Task: estimate the RPBE on rescaled r2SCAN geometries result for an isolated 1.14 nm thick (001) slab of tantalum phosphide (space group I41md) (8-atomic-layer slab, asymmetric termination, ordered O adsorption on the Ta-terminated top side at a coverage of 9 × 10¹⁴ atoms/cm²) (remark: not checked against measurements).
Answer: oxygen adsorption energy ΔE_ads per adatom (referenced to ½ O2, negative if favorable, without zero-point correction) -4.23 eV

Task: estimate the RPBE on rescaled r2SCAN geometries result for a free-standing 1.19 nm thick (111) film of Ag (space group Fm-3m) (5 atomic layers, with 6.9 O atoms/nm² adsorbed in an ordered layer on the top face) (remark: not checked against measurements).
Answer: oxygen adsorption energy ΔE_ads per adatom (referenced to ½ O2, negative if favorable, without zero-point correction) 0.22 eV

Q: What does PBEsol on rescaled r2SCAN geometries give for an isolated 1.19 nm thick (111) slab of gold (space group Fm-3m) (5 atomic planes, ordered array of 6.8 O adatoms per nm² on the upper surface) (remark: not checked against measurements; partly reconstructed from the ideal cut)?
A: The oxygen adsorption energy ΔE_ads per adatom (referenced to ½ O2, negative if favorable, without zero-point correction) is 0.17 eV.